Simulation summary

The band of the antisymmetric N-C stretch of CH3 bonded to N (mixed with the rock of CH3 bonded to N; the lower in wavenumber of 2 such; one mode per cell) at the reacting site after the step O-Mo(NMe2)3* → O-MoH(NMe2)2* + MeN=CH2 (earlier: Mo(NMe2)4 binds at O-H and loses NMe2 as HNMe2) on α-cristobalite SiO2(101) with 4.9 single silanols per nm² (1.6 nm² cell) was studied in rev-vdW-DF2 (remark: the product may have lower forms), where its mean bond length ⟨r⟩ of the stretching bonds equals 1.467 Å.